First-principles data

ScTe5 (space group Cmcm)
functional: r2SCAN+rVV10
Drude plasma frequency: 3.74 eV
RMS Fermi velocity: 8.95 ×10⁵ m/s
λ × ρ_0: 32.7 ×10⁻¹⁶ Ω m²
lowest plasma frequency ω_p: 0.40 eV
largest principal plasma frequency: 5.19 eV
ρ × λ (best axis): 16.7 ×10⁻¹⁶ Ω m²

PdAu6Zn8 (space group R-3)
functional: r²SCAN
Drude plasma frequency: 5.60 eV
RMS Fermi velocity: 8.23 ×10⁵ m/s
λ × ρ_0: 13.7 ×10⁻¹⁶ Ω m²
lowest plasma frequency ω_p: 5.30 eV
largest principal plasma frequency: 6.17 eV
ρ × λ (best axis): 12.1 ×10⁻¹⁶ Ω m²

Sr2RhPdIn4 (space group Amm2)
functional: r²SCAN
Drude plasma frequency: 4.27 eV
RMS Fermi velocity: 6.41 ×10⁵ m/s
λ × ρ_0: 17.9 ×10⁻¹⁶ Ω m²
lowest plasma frequency ω_p: 3.75 eV
largest principal plasma frequency: 4.56 eV
ρ × λ (best axis): 16.0 ×10⁻¹⁶ Ω m²

Bi4Ir6O19 (space group I23)
functional: r²SCAN
Drude plasma frequency: 1.00 eV
RMS Fermi velocity: 1.51 ×10⁵ m/s
λ × ρ_0: 82.0 ×10⁻¹⁶ Ω m²
transport spin polarization: 9 %

LaMg3Cu (space group P2_1/m)
functional: r²SCAN
Drude plasma frequency: 3.05 eV
RMS Fermi velocity: 4.06 ×10⁵ m/s
λ × ρ_0: 23.1 ×10⁻¹⁶ Ω m²
lowest plasma frequency ω_p: 2.65 eV
largest principal plasma frequency: 3.27 eV
ρ × λ (best axis): 20.8 ×10⁻¹⁶ Ω m²

Mg2Ru2Si (space group P4/mbm)
functional: r²SCAN
Drude plasma frequency: 2.99 eV
RMS Fermi velocity: 3.23 ×10⁵ m/s
λ × ρ_0: 19.5 ×10⁻¹⁶ Ω m²
lowest plasma frequency ω_p: 2.81 eV
largest principal plasma frequency: 3.32 eV
ρ × λ (best axis): 18.2 ×10⁻¹⁶ Ω m²

In11Se16 (space group P-4m2)
functional: r2SCAN+rVV10
Drude plasma frequency: 1.98 eV
RMS Fermi velocity: 5.30 ×10⁵ m/s
λ × ρ_0: 69.4 ×10⁻¹⁶ Ω m²
lowest plasma frequency ω_p: 1.76 eV
largest principal plasma frequency: 2.09 eV
ρ × λ (best axis): 65.1 ×10⁻¹⁶ Ω m²

SrCaRh (space group Pmma)
functional: r²SCAN
Drude plasma frequency: 2.23 eV
RMS Fermi velocity: 3.32 ×10⁵ m/s
λ × ρ_0: 34.9 ×10⁻¹⁶ Ω m²
lowest plasma frequency ω_p: 1.53 eV
largest principal plasma frequency: 2.51 eV
ρ × λ (best axis): 27.2 ×10⁻¹⁶ Ω m²

AgAuCd2 (space group Fm-3m)
functional: r²SCAN
Drude plasma frequency: 8.75 eV
RMS Fermi velocity: 15.0 ×10⁵ m/s
λ × ρ_0: 9.66 ×10⁻¹⁶ Ω m²

AgSb3 (space group R-3m)
functional: r2SCAN+rVV10
Drude plasma frequency: 7.81 eV
RMS Fermi velocity: 11.3 ×10⁵ m/s
λ × ρ_0: 9.78 ×10⁻¹⁶ Ω m²
lowest plasma frequency ω_p: 7.54 eV
largest principal plasma frequency: 8.33 eV
ρ × λ (best axis): 9.04 ×10⁻¹⁶ Ω m²

LiEuSb (space group Pnma)
functional: r2SCAN+rVV10
Drude plasma frequency: 0.88 eV
RMS Fermi velocity: 2.45 ×10⁵ m/s
λ × ρ_0: 166 ×10⁻¹⁶ Ω m²
lowest plasma frequency ω_p: 0.79 eV
largest principal plasma frequency: 0.94 eV
ρ × λ (best axis): 153 ×10⁻¹⁶ Ω m²

Co2Rh4Pt3 (space group C2/m)
functional: r²SCAN
Drude plasma frequency: 4.70 eV
RMS Fermi velocity: 3.43 ×10⁵ m/s
λ × ρ_0: 8.70 ×10⁻¹⁶ Ω m²
lowest plasma frequency ω_p: 4.05 eV
largest principal plasma frequency: 5.16 eV
ρ × λ (best axis): 7.48 ×10⁻¹⁶ Ω m²

Pd5AgTe (space group P4/mmm)
functional: r²SCAN
Drude plasma frequency: 5.00 eV
RMS Fermi velocity: 6.65 ×10⁵ m/s
λ × ρ_0: 13.9 ×10⁻¹⁶ Ω m²
lowest plasma frequency ω_p: 4.52 eV
largest principal plasma frequency: 5.85 eV
ρ × λ (best axis): 10.1 ×10⁻¹⁶ Ω m²

SrY3In4 (space group P4/mmm)
functional: r²SCAN
Drude plasma frequency: 3.82 eV
RMS Fermi velocity: 5.43 ×10⁵ m/s
λ × ρ_0: 20.4 ×10⁻¹⁶ Ω m²
lowest plasma frequency ω_p: 3.73 eV
largest principal plasma frequency: 3.99 eV
ρ × λ (best axis): 19.5 ×10⁻¹⁶ Ω m²

Hf5Co6Zn (space group Immm)
functional: r²SCAN
Drude plasma frequency: 3.16 eV
RMS Fermi velocity: 4.30 ×10⁵ m/s
λ × ρ_0: 22.4 ×10⁻¹⁶ Ω m²
lowest plasma frequency ω_p: 2.80 eV
largest principal plasma frequency: 3.36 eV
ρ × λ (best axis): 19.6 ×10⁻¹⁶ Ω m²

ZnNi5Se8 (space group F-43m)
functional: r²SCAN
Drude plasma frequency: 2.30 eV
RMS Fermi velocity: 2.91 ×10⁵ m/s
λ × ρ_0: 29.8 ×10⁻¹⁶ Ω m²
transport spin polarization: 86 %

WMo2Cr (space group F-43m)
functional: r²SCAN
Drude plasma frequency: 5.44 eV
RMS Fermi velocity: 6.49 ×10⁵ m/s
λ × ρ_0: 12.2 ×10⁻¹⁶ Ω m²
transport spin polarization: -24 %

Ba3SbO (space group Pm-3m)
functional: r2SCAN+rVV10
Drude plasma frequency: 3.47 eV
RMS Fermi velocity: 5.22 ×10⁵ m/s
λ × ρ_0: 22.0 ×10⁻¹⁶ Ω m²

Ag6AuIn (space group P4/mmm)
functional: r²SCAN
Drude plasma frequency: 7.59 eV
RMS Fermi velocity: 12.2 ×10⁵ m/s
λ × ρ_0: 10.7 ×10⁻¹⁶ Ω m²
lowest plasma frequency ω_p: 7.45 eV
largest principal plasma frequency: 7.65 eV
ρ × λ (best axis): 10.5 ×10⁻¹⁶ Ω m²

Pt2Sn (space group Pnma)
functional: r²SCAN
Drude plasma frequency: 4.68 eV
RMS Fermi velocity: 7.49 ×10⁵ m/s
λ × ρ_0: 17.8 ×10⁻¹⁶ Ω m²
lowest plasma frequency ω_p: 4.29 eV
largest principal plasma frequency: 5.21 eV
ρ × λ (best axis): 15.1 ×10⁻¹⁶ Ω m²

La3CrIn3Ge2 (space group P-62m)
functional: r²SCAN
Drude plasma frequency: 2.04 eV
RMS Fermi velocity: 3.51 ×10⁵ m/s
λ × ρ_0: 44.0 ×10⁻¹⁶ Ω m²
lowest plasma frequency ω_p: 1.77 eV
largest principal plasma frequency: 2.48 eV
ρ × λ (best axis): 30.0 ×10⁻¹⁶ Ω m²

CoIr4Ga3 (space group I4/mmm)
functional: r²SCAN
Drude plasma frequency: 4.71 eV
RMS Fermi velocity: 8.18 ×10⁵ m/s
λ × ρ_0: 19.0 ×10⁻¹⁶ Ω m²
lowest plasma frequency ω_p: 4.16 eV
largest principal plasma frequency: 4.97 eV
ρ × λ (best axis): 17.4 ×10⁻¹⁶ Ω m²

YPdAs (space group P6_3/mmc)
functional: r²SCAN
Drude plasma frequency: 1.95 eV
RMS Fermi velocity: 3.28 ×10⁵ m/s
λ × ρ_0: 52.8 ×10⁻¹⁶ Ω m²
lowest plasma frequency ω_p: 1.67 eV
largest principal plasma frequency: 2.08 eV
ρ × λ (best axis): 49.5 ×10⁻¹⁶ Ω m²

Co3As (space group Cmcm)
functional: r²SCAN
Drude plasma frequency: 4.61 eV
RMS Fermi velocity: 4.36 ×10⁵ m/s
λ × ρ_0: 12.3 ×10⁻¹⁶ Ω m²
lowest plasma frequency ω_p: 3.39 eV
largest principal plasma frequency: 5.23 eV
ρ × λ (best axis): 9.04 ×10⁻¹⁶ Ω m²

Sc5Pd2As (space group I4/mcm)
functional: r²SCAN
Drude plasma frequency: 2.08 eV
RMS Fermi velocity: 2.09 ×10⁵ m/s
λ × ρ_0: 26.5 ×10⁻¹⁶ Ω m²
lowest plasma frequency ω_p: 1.93 eV
largest principal plasma frequency: 2.36 eV
ρ × λ (best axis): 21.4 ×10⁻¹⁶ Ω m²

Ba2Pt6BP (space group R-3m)
functional: r²SCAN
Drude plasma frequency: 2.00 eV
RMS Fermi velocity: 2.81 ×10⁵ m/s
λ × ρ_0: 40.0 ×10⁻¹⁶ Ω m²
lowest plasma frequency ω_p: 1.32 eV
largest principal plasma frequency: 2.27 eV
ρ × λ (best axis): 32.1 ×10⁻¹⁶ Ω m²

BaCa2Mg2 (space group P4/mbm)
functional: r²SCAN
Drude plasma frequency: 3.08 eV
RMS Fermi velocity: 3.83 ×10⁵ m/s
λ × ρ_0: 21.5 ×10⁻¹⁶ Ω m²
lowest plasma frequency ω_p: 2.91 eV
largest principal plasma frequency: 3.39 eV
ρ × λ (best axis): 18.2 ×10⁻¹⁶ Ω m²

Mn2RuRh9 (space group P4/mmm)
functional: r²SCAN
Drude plasma frequency: 4.66 eV
RMS Fermi velocity: 3.39 ×10⁵ m/s
λ × ρ_0: 8.30 ×10⁻¹⁶ Ω m²
lowest plasma frequency ω_p: 3.34 eV
largest principal plasma frequency: 5.19 eV
ρ × λ (best axis): 6.80 ×10⁻¹⁶ Ω m²

La4N (space group Pm-3m)
functional: r2SCAN+rVV10
Drude plasma frequency: 3.17 eV
RMS Fermi velocity: 3.66 ×10⁵ m/s
λ × ρ_0: 19.4 ×10⁻¹⁶ Ω m²

ScZrMnNi3 (space group R3m)
functional: r²SCAN
Drude plasma frequency: 3.56 eV
RMS Fermi velocity: 2.97 ×10⁵ m/s
λ × ρ_0: 12.5 ×10⁻¹⁶ Ω m²
lowest plasma frequency ω_p: 3.35 eV
largest principal plasma frequency: 3.66 eV
ρ × λ (best axis): 11.9 ×10⁻¹⁶ Ω m²

CoRhPt (space group I4mm)
functional: r²SCAN
Drude plasma frequency: 6.92 eV
RMS Fermi velocity: 6.33 ×10⁵ m/s
λ × ρ_0: 7.30 ×10⁻¹⁶ Ω m²
lowest plasma frequency ω_p: 5.84 eV
largest principal plasma frequency: 7.39 eV
ρ × λ (best axis): 6.04 ×10⁻¹⁶ Ω m²

filled beta-Mn-type Mo3Pt2N
functional: r²SCAN
Drude plasma frequency: 1.25 eV
RMS Fermi velocity: 2.07 ×10⁵ m/s
λ × ρ_0: 70.9 ×10⁻¹⁶ Ω m²